AgMgSrN (space group #216)
functional: HSE06 hybrid DFT
remark: doubtful: the k-points may have missed a band edge, or a crossing of bands
calculated band gap: 0.2 eV

GeO2 (space group #12)
functional: rigid-ion Morse (force field)
remark: doubtful: it relaxed to a cell whose proportions differ from the given one's by over 8%
bulk modulus: 101 GPa
lab value: GeO2 (amorphous): bulk modulus = 23.9 GPa

PtTiSi2 (space group #31), (100) plane strained biaxially by -1%
functional: GGA-PBE
volume: 14 Å³ per atom

MoW3S4Te4 (space group #6)
functional: PBE+D3(BJ)
energy of formation: -0.4 eV per atom

VWTe4, nanosheet, cell parameters taken from WMoTe4
functional: GGA-PBEsol
density of states within about 0.2 eV of the Fermi level: 0.601 states/eV per atom
spin polarisation near the Fermi level: -18.12 %
largest spin moment on one atom: 0.369 μB

Zn2PF (space group #166)
functional: GGA-PBEsol
density of states within about 0.2 eV of the Fermi level: 0.183 states/eV per atom
mean Fermi velocity: 5.493 10⁵ m/s

AlSc3N4 (space group #12), P = 6 GPa
functional: r2SCAN meta-GGA
volume: 10 Å³ per atom

La2Ni3Si6 (space group Cmcm)
functional: GGA-PBE
energy of formation: -0.6 eV per atom

Al2Ga2P2AsSb (space group Cm), -1.5% biaxial strain in the (100) plane, other dimensions held
functional: GGA-PBEsol
remark: doubtful
mean electron mass: 0.29 electron masses

Ga2PdY (space group #65)
functional: r2SCAN meta-GGA
remark: doubtful: it includes the strain energy of another functional's geometry
energy of formation: -0.8 eV per atom

LiNaSe2 (space group #194)
functional: r2SCAN meta-GGA
remark: doubtful
hole mass (harmonic mean over directions): 0.773 m_e

SnZr2HfO8 (space group #38)
functional: MACE-MPA-0 (machine-learned potential)
volume: 12 Å³ per atom

beta-V2Mn2O7, uniaxial strain ∥ [100]: -1.5%
functional: GGA-PBE
net moment: 0.9 μB per atom

LiTaO3 (space group R-3c), +4.5% biaxial strain in the (0001) plane
functional: PET-OMat-S+D3(BJ) (machine-learned potential)
energy relative to the unstrained cell: 33.52 meV/atom
mean in-plane stress, positive in tension: 10.31 GPa

Nb4Cu2O11 (space group #12)
functional: PBE0
calculated band gap: 2.4 eV

WS2, nanosheet, biaxially strained in plane by -0.75%
functional: MACE-MPA-0 (machine-learned potential)
lowest optical phonon at the zone centre (negative if imaginary): 265.7 cm⁻¹